Computed values

crystal, space group, case, functional, shortest O-W distance [Å], shortest O-C distance [Å], distance of O from the nearest ideal W site [Å], length of O's hop [Å]
tungsten hemicarbide, #162, "interstitial oxygen diffusion, highest saddle point for diffusion in the (001) plane, O coordinated by 6 W and 2 C", r2SCAN, 2.04, 2.49, 1.80, 0.99